Calculated properties

GGA-PBEsol gives Ba3Lu2O6 (I4/mmm) a volume of 17.6 A^3/atom.

MS-PBEl gives a (101) film of Sc3PdGa2 (about 9 Å thick ({310} on the underlying cubic axes)) a density of states N(E) averaged over approximately E$_{F}$ ± 0.2 eV of 0.690 states/eV per atom.

GGA-PBEsol predicts that the (10$\bar{1}$0) face of AuRhO$_{2}$ (P6$_{3}$/mmc) (5.3 Å film) has a conduction band minimum below the vacuum level of 5.10 eV.

GGA-PBEsol gives the (11$\bar{2}$0) face of RbGdO$_{2}$ (R$\bar{3}$m) (7.0 Å film) a conduction band minimum below the vacuum level of 1.24 eV.

DFT-LDA predicts that a neutral missing S atom (v$_\text{S}$) (4-fold site) in Bi$_{5}$S$_{8}$ (F$\bar{4}$3m) (26-atom cell) has a density of states N(E) averaged over approximately E$_{F}$ ± 0.4 eV of 0.025 states/eV per atom.

HISS predicts that the (001) face of Li$_{2}$O (P4$_{2}$/mnm) (4.6 Å film) has a theoretical E$_{g}$ (direct) of 4.777 eV.

PET-OMat-S (machine-learned potential) predicts that Zr$_{3}$Se (I$\bar{4}$) (remark: without LO-TO splitting) has a highest Γ-point phonon frequency of 222 cm^-1.

r²SCAN predicts that the (001) surface of In5Sn2 (C2/m) (14.7 Å film) has a vacuum work function of 4.13 eV.

DSH gives Na$_{2}$ZnSnTe$_{4}$ (I$\bar{4}$) a theoretical widest gap in the density of states around E$_{F}$ of 2.436 eV and a theoretical highest occupied to lowest unoccupied eigenvalue gap of 2.436 eV.

HSE predicts that Na$_{3}$Ba$_{3}$Sb$_{2}$Bi (P$\bar{6}$2m) has a formation energy per atom of -0.97 eV/atom.

r²SCAN predicts that the (100) face of Eu$_{2}$CN$_{2}$Cl$_{2}$ (C2/m) (9.4 Å film) has a surface energy of 0.78 J m⁻².

MACE-MPA-0 (machine-learned potential) gives a Ga-for-Ge substitution (Ga$_\text{Ge}$) in MgPt$_{7}$Ge$_{2}$Bi$_{2}$ (Fmmm) (1 in 4) a substitution energy of 0.16 eV.

CAM-B3LYP predicts that In$_{2}$Ga$_{2}$P$_{3}$As (P1) has a theoretical widest gap in the density of states around E$_{F}$ of 3.732 eV and a theoretical highest occupied to lowest unoccupied eigenvalue gap of 3.732 eV.

PBEsol+SOC predicts that the (0001) face of UPt$_{3}$ (P6$_{3}$/mmc) (9.9 Å film) (remark: doubtful) has a surface energy of 1.51 J m⁻².

optB88-vdW predicts that A15 V$_{3}$Pt has a density of states N(E) averaged over approximately E$_{F}$ ± 0.4 eV of 1.276 states/eV per atom.

optPBE-vdW gives a Mn-for-Al substitution (Mn$_\text{Al}$) (next to 1 C and 3 N) in Al$_{8}$C$_{3}$N$_{4}$ (R$\bar{3}$m) (1 in 24) (remark: doubtful: it includes the strain energy of another functional's geometry) a substitution energy of 2.81 eV.